Calculated properties

1. hydroxylated α-cristobalite SiO2(101) (single silanols, 4.9 OH/nm²), O atom (in Cl3H2Hf2O3; bonded to H and 2 Hf) of the adsorbed product of the step Hf-O-H* + HfCl4 → Hf-O-HfCl3* + HCl (earlier: HfCl4 binds at O-H and loses Cl as HCl, then H2O replaces the grafted group's Cl with OH, releasing HCl (three times)), adsorbed at a surface density of 0.61 × 10¹⁴ per cm²: HSE06 ΔSCF on r²SCAN+rVV10 geometries (remark: its lab check passed, but had no case like this; the product may have lower forms) core-level O 1s binding energy (from the vacuum level of the adsorbate-free surface, calibrated to one measured line) 538.56 eV, core-level O 1s binding-energy shift (relative to the substrate's own line) 0.61 eV
2. bare monoclinic HfO2(-111), surface O atom (bonded to H and 2 Hf; 0.1 Å above the adsorbate-free surface's top heavy atom) beside reacted H2O2 (split into HO2 (on Hf) and H (on O)), coverage 0.76 per nm²: HSE06 ΔSCF on r²SCAN+rVV10 geometries (remark: its lab check passed, but had no case like this; other products may be lower) core-level O 1s binding energy (from the vacuum level of the adsorbate-free surface, calibrated to one measured line) 537.19 eV, core-level O 1s binding-energy shift (relative to the substrate's own line) 1.70 eV